Crystal	Case	Theory	Remark	Mean number of N neighbors around Si	Mean Si-Si coordination number
Hf41Si11N48 (amorphous)	NM calculation, pair cutoffs ri + rj + 0.45 Å from covalent radii	DFT-r2SCAN	a learned potential made the glass	1.08	0.83